Compound, Symmetry, Case, Theory, Result
GeBi2Te4, "R-3m, #166", "Co-for-Bi substitution, 1 out of 8", r2SCAN+rVV10, cell length a 4.307 Å; c lattice constant 41.50 Å; mean dopant-site bond length (CN = 6) 2.668 Å; ΔV_atom/V_atom -2.617 %
BiTe2Br4, "P-1, #2", "I-for-Te substitution (site 2 of 2), 1 out of 8", r2SCAN+D3(BJ), cell length a 7.249 Å; b 7.718 Å; c lattice constant 9.492 Å; mean dopant-site bond length (CN = 2) 2.870 Å; ΔV_atom/V_atom 4.394 %
In2GaSe2S, "P3m1, #156", -, rVV10, cell length a 3.967 Å; c lattice constant 24.46 Å
SnPt3S4Se4, "P-3m1, #164", "Cl-for-Se substitution (next to 3 Pt), 6.25% Cl-doped", r2SCAN+D3(BJ), cell length a 3.655 Å; c lattice constant 21.73 Å; mean dopant-site bond length (CN = 3) 2.538 Å; ΔV_atom/V_atom 0.295 %